We ran MS-B86bl on a (100)-oriented surface of AlGa3Zr3 in C2/m, No. 12 (9.7 Å film) and found that its density of states N(E) averaged over approximately E_F ± 0.2 eV is 0.442 states/eV per atom.
We ran WC on Mn_{Ta} in Ba2LaO6Ta in R-3, No. 148 (1 in 4) and found that its net spin magnetisation per cell is 2.001 Bohr magnetons and its largest local magnetic moment (spin contribution) is 2.111 Bohr magnetons.
We ran HSE06 on a (11-20)-oriented surface of Cl6LiRbSn in P312, No. 149 (9.7 Å film) and found that its theoretical E_g is 2.76 eV.
When a (100)-oriented surface of Pd3Ti in I4/mmm, No. 139 (5.8 Å film) is calculated with LDA (remark: doubtful: it includes the strain energy of another functional's geometry), the surface energy σ is 2.50 J m-2.
When BeSe3Te2Zn4 in Imm2, No. 44 is calculated with PET-OMAD-S+D3(BJ) (machine-learned potential), the Voigt–Reuss–Hill shear modulus is 28.20 GPa, the Hill Young's modulus E_H is 73.86 GPa, the polycrystalline Poisson's ratio ν (Hill average) is 0.310, the polycrystalline longitudinal sound velocity is 4.271 km s⁻¹, the polycrystalline transverse sound velocity is 2.243 km s⁻¹ and the elastic Debye temperature θ_D is 264.2 K.
We ran r2SCAN+SOC on the (110) surface of WSnS3Se in Imm2 (5.1 Å film) (remark: doubtful) and found that its density of states N(E) averaged over approximately E_F ± 0.2 eV is 0.345 states/eV per atom.
When neutral Ag_{Ge} in Ag2AuGeSe4 in I-4, No. 82 (32-atom cell) is calculated with r²SCAN, the average outward displacement of the defect's nearest neighbors is 0.140 Å and the largest displacement magnitude among host-lattice atoms is 0.280 Å.
When the (100) surface of Mo2PtPd6 in C2/m (11.0 Å film) is calculated with TM, the work function φ is 4.51 eV.
When Mn_{Ir} in Co6Ir in P-6m2, No. 187 (16.7% Mn) is calculated with PBEsol (remark: doubtful: differences from other cells or methods may come from unequal k-meshes, smearings or other settings), the net spin magnetisation per cell is 54.37 Bohr magnetons.
When GaNi8Y3 in Cm, No. 8 is calculated with SG4, the density of states N(E) averaged over approximately E_F ± 0.4 eV is 0.791 states/eV per atom.
We ran PBEsol on neutral Si_{Pt} in CoPtSi in F-43m, No. 216 (24-atom cell) and found that its density of states N(E) averaged over approximately E_F ± 0.4 eV is 0.459 states/eV per atom.
We ran r2SCAN+D3(BJ)-ATM on Ag substituting for Cd (site 2 of 2) in CdZn2S3 in Cm (1 in 6) (remark: doubtful: the moment doesn't fit the electron count, so bands are partly filled on this k-mesh) and found that its net spin magnetisation per cell is 0.688 Bohr magnetons and its largest local magnetic moment (spin contribution) is 0.125 Bohr magnetons.
When Sn substituting for In in Mg3In in P63/mmc (1 in 12) is calculated with HSE12s, the density of states N(E) averaged over approximately E_F ± 0.4 eV is 0.396 states/eV per atom.
When neutral Zn_{Zr} in MoZn4Zr in F-43m, No. 216 (24-atom cell, from the pure elements) is calculated with r²SCAN, the ΔE_f is 2.93 eV.
When a nanosheet of AsO6SbU in Cm, No. 8 (1 layer) is calculated with r2SCAN+D3(BJ) (remark: doubtful), the electron affinity (EA) is 4.17 eV.
When the (100) surface of Cu3InSe4 in I-42m (5.6 Å film) is calculated with HISS, the ionization potential is 5.60 eV.
We ran SG4 on a (001)-oriented surface of B-tantalum pentoxide (5.4 Å film) (remark: doubtful: it includes the strain energy of another functional's geometry) and found that its surface energy σ is 1.59 J m-2.
We ran PBEsol on a (110)-oriented surface of C2CrNb2W in P4mm, No. 99 (6.7 Å film) and found that its work function φ is 4.42 eV.
When a (010)-oriented surface of AlCaPt in Pbcm, No. 57 (3.8 Å film) is calculated with BEEF-vdW, the density of states N(E) averaged over approximately E_F ± 0.2 eV is 0.680 states/eV per atom.
We ran MS-B86bl on a (100)-oriented surface of Au2MgSc2 in P4/mbm, No. 127 (15.3 Å film) (remark: doubtful: the cells may differ in a second way, such as a distortion that only some of them made, so their differences needn't come from the stated change) and found that its density of states N(E) averaged over approximately E_F ± 0.2 eV is 0.711 states/eV per atom.
We ran MS-B86bl on Mn substituting for Mo in MoAl5 in P6322 (1 in 6) (remark: doubtful: it includes the strain energy of another functional's geometry) and found that its ΔE_sub is 1.11 eV.
When neutral B_{i} in Si3Yb in I4/mmm, No. 139 (64-atom cell) is calculated with r²SCAN, the largest displacement magnitude among host-lattice atoms is 0.377 Å.
We ran HSE06 on a (001)-oriented surface of AlMo5Nb6 in Immm, No. 71 (6.8 Å film) and found that its density of states N(E) averaged over approximately E_F ± 0.2 eV is 0.795 states/eV per atom.
When the (11-20) surface of TiPdGe in P63mc (4.2 Å film) is calculated with r²SCAN, the surface energy σ is 1.49 J m-2.
We ran PBEsol on neutral V_{Al} (site 3 of 6) in Al3PSb2 in P3m1, No. 156 (36-atom cell) and found that its theoretical E_LUMO − E_HOMO is 0.000 eV.
We ran PET-MAD-S 1.6 (machine-learned potential) on the (001) surface of RuGeSi in P4/nmm (5.4 Å film) and found that its surface energy σ is 1.12 J m-2.
When In5TaTi6 in Cmmm, No. 65 is calculated with PET-OMat-S (machine-learned potential), the Voigt–Reuss–Hill shear modulus is 34.35 GPa, the Hill Young's modulus E_H is 92.45 GPa and the polycrystalline Poisson's ratio ν (Hill average) is 0.346.
We ran HSE06 on BaSrAgB2S6 in Cm and found that its theoretical E_g is 0.00 eV.
When Sb_{Al} (6-fold site) in δ-Al3Ni2 (1 in 18) is calculated with PET-OMat-S (machine-learned potential), the ΔE_sub is 1.43 eV.
We ran PBEsol+U on a (001) surface slab of neodymium monotelluride (about 10 Å thick) (remark: doubtful: the run may have ended in a false, metastable or unconverged electronic or spin state) and found that its magnetic moment is 1.99 Bohr magnetons per atom.
We ran HSE06 on a (110)-oriented surface of ordered Cd0.5Hg0.5Te in I-42d, No. 122 (6.9 Å film) and found that its ionization potential is 5.52 eV.
When a (100)-oriented surface of ordered In0.25Ga0.25Al0.5P in I-42m, No. 121 (13.9 Å film) is calculated with HSE06, the theoretical minimum direct band gap is 2.015 eV.